Simulation summary

## Ga₅PAs₃Sb (Cm)
r²SCAN+SOC results
remark: doubtful: it includes the strain energy of another functional's geometry
energy of formation: -0.40 eV per atom

## AlAuNb (P6̄m2), (112̄0)-oriented surface, film 13.1 angstroms in thickness
hybrid DFT (HSE06) results
work function: 4.67 eV

## ScIn2CrS6 (R3), neutral Cr-on-Sc antisite, 40-atom cell, from the pure elements
PET-OMat-S (machine-learned potential) results
defect formation energy: 3.26 eV

## HgAg₂SiSe₄ (I4̄2m), (100)-oriented surface, film 14.6 angstroms in thickness
DFT (PBEsol) results
computed band gap: 0.56 eV

## SrGaN (P4/nmm), (100) surface, 5.7 Å film
WC results
ionization potential: 3.55 eV

## HgCdMg₂Te₄ (P3m1), (112̄0)-oriented surface, film 4.6 angstroms in thickness
SOGGA results
ionization potential: 5.54 eV

## Sn₂Mg (C2/m), (110)-oriented surface, film 9.2 angstroms in thickness
DFT (PBEsol) results
computed band gap: 0.00 eV

## ordered Hg₀.₅Zn₀.₅O (I4̄2d), (110)-oriented surface, film 5.3 angstroms in thickness
hybrid DFT (HSE06) results
electron affinity: 4.13 eV